DFT results

[r²SCAN, from the optical spectrum] Ge4NbWN8 in Pmma: plasma energy of the free electrons = 1.52 eV
[r²SCAN, from the optical spectrum] KMgSbTe in P4/nmm: plasma energy of the free electrons = 4.88 eV